Task: estimate the GFN1-xTB (tight binding) result for orthorhombic BAl6P2As5 (space group Imm2).
Answer: cell volume per atom 20 Å³/atom

Task: estimate the HSE06 result for Ti2TaVN2 (space group P4mm).
Answer: calculated E_gap 0.0 eV

Q: What does r2SCAN give for CrCu2Pd (space group Fm-3m) (remark: not the ground state)?
A: The net magnetic moment μ is 1.1 μB per atom.

Task: estimate the PET-MAD-S 1.6 (machine-learned potential) result for orthorhombic In4N2PAs (space group Aem2).
Answer: energy difference ΔE with respect to the Pmm2 ordered configuration -60.32 meV atom⁻¹

Task: estimate the r2SCAN result for trigonal Gd2CN2O2 (space group P-3m1).
Answer: largest atomic spin magnetic moment 6.753 μ_B

Task: estimate the DD-RSH-CAM result for monoclinic C5H7N3O3 (space group P2_1/c) (at 6 GPa).
Answer: calculated minimum vertical band gap 4.558 eV

Task: estimate the AM05 result for NaCl-type zinc telluride.
Answer: electronic density of states near the Fermi level (within about 0.2 eV) 0.486 states/eV per atom and ⟨vF⟩ 6.270 10⁵ m/s

Task: estimate the AM05 result for hexagonal SnPt.
Answer: electronic density of states near the Fermi level (within about 0.2 eV) 0.361 states/eV per atom and ⟨vF⟩ 9.863 10⁵ m/s